Calculated properties

At the r2SCAN+rVV10 level, K₃AlSb₂ (Ibam) shows a c-axis hole effective mass of 0.61 m_0, a mh* along a of 2.1 m_0 and a mh* along b of 15 m_0.

According to r2SCAN+rVV10, BaP₄Te₂ (Pnma) has a c-axis hole effective mass of 0.46 m_0, a mh* along a of 0.55 m_0 and a mh* along b of 4.3 m_0.